DFT results

Calculations on a (10-10) film of RhPdAs (about 11 Å thick (on the ordered crystal's own axes)) with HSE yield a workfunction of 4.70 eV.
Calculations on a MoV$_2$(110) slab (I4/mmm, tetragonal) (10.6-Å-thick slab) with r²SCAN yield a workfunction of 4.75 eV.
Calculations on a Mo$_3$Ti$_2$Si$_4$(100) slab (P2$_1$/c, monoclinic) (12.3-Å-thick slab) with r²SCAN yield a workfunction of 4.73 eV.
Calculations on a thin film exposing the (110) face of BiPdCa (approx. thickness 7 Å, La instead of the outermost Ca) with HSE12 yield a workfunction of 3.75 eV.
Calculations on a Cu$_6$Y$_2$Ca(10$\bar{1}$0) slab (P6/mmm, hexagonal) (6.3-Å-thick slab) with SG4 yield a workfunction of 3.60 eV.
With HISS, we obtain for a SnAu(100) slab (Pnma, orthorhombic) (17.3-Å-thick slab) a workfunction of 4.40 eV.
With GGA-PBEsol, we obtain for the (11-20) surface of SrCa2Zn2Si2 (R-3m) (6.3 Å film) a workfunction of 3.49 eV.
With r²SCAN, we obtain for a (001) film of ScZr2Fe (about 8 Å thick (on the ordered crystal's own axes)) a workfunction of 3.69 eV.
With r2SCAN+SOC, we obtain for a Pd$_7$Ti$_3$(100) slab (C2/m, monoclinic) (13.7-Å-thick slab) a workfunction of 3.56 eV.
Calculations on an IrBa$_2$O$_6$(111) slab (Fm$\bar{3}$m, cubic) (14.0-Å-thick slab) with GGA-PBEsol yield a workfunction of 4.78 eV.
With GGA-PBEsol, we obtain for a Pt$_6$FeV$_2$(10$\bar{1}$0) slab (P$\bar{6}$2m, hexagonal) (6.4-Å-thick slab) (remark: not the ground state; doubtful: the cells may be in different spin or electronic states, so their differences needn't come from the stated change) a workfunction of 5.14 eV.
Calculations on a Pd$_2$Mg(001) slab (Pnma, orthorhombic) (12.2-Å-thick slab) with r²SCAN yield a workfunction of 4.09 eV.
With rev-vdW-DF2, we obtain for a V$_3$C$_2$(0001) slab (R$\bar{3}$c, rhombohedral) (9.1-Å-thick slab) a workfunction of 5.32 eV.
Calculations on an AlTi$_2$C(11$\bar{2}$0) slab (R3m, rhombohedral) (6.1-Å-thick slab) with r²SCAN yield a workfunction of 3.15 eV.
Calculations on a RbIF(001) slab (I4/mmm, tetragonal) (10.3-Å-thick slab) with HISS+SOC (remark: doubtful) yield a workfunction of 7.15 eV.
Calculations on an Ag$_3$Pd$_2$Mg$_4$(10$\bar{1}$0) slab (P$\bar{3}$m1, trigonal) (15.6-Å-thick slab) with r²SCAN yield a workfunction of 4.03 eV.
Calculations on an AlNb$_2$Ta(110) slab (P4/mmm, tetragonal) (7.2-Å-thick slab) with GGA-PBEsol yield a workfunction of 4.83 eV.
Calculations on the point defect Bi$_{\mathrm{Ta}}$ in a sheet of TaHf$_2$SSe$_5$ (1 in every 5 substituted) with HSE12s yield a workfunction of 5.03 eV.
Calculations on an AuPdTi(100) slab (I4mm, tetragonal) (8.3-Å-thick slab) with DFT-LDA yield a workfunction of 4.15 eV.
With r²SCAN, we obtain for the (110) surface of Mn3Au4 (I4/mmm) (7.0 Å film) (remark: not the ground state) a workfunction of 4.48 eV.
With r²SCAN, we obtain for a NiPd$_2$Pt$_2$Fe$_5$(110) slab (P4mm, tetragonal) (7.5-Å-thick slab) a workfunction of 4.67 eV.
Calculations on a sheet of Ti2Te2P (R-3m) (2 layers) with DFT-LDA yield a workfunction of 5.20 eV.
Calculations on a VNiO$_4$(001) slab (C2/m, monoclinic) (18.0-Å-thick slab) with r2SCAN+rVV10 yield a workfunction of 6.77 eV.
With HSE, we obtain for a SnAuPdSb(11$\bar{2}$0) slab (P3m1, trigonal) (4.2-Å-thick slab) a workfunction of 4.24 eV.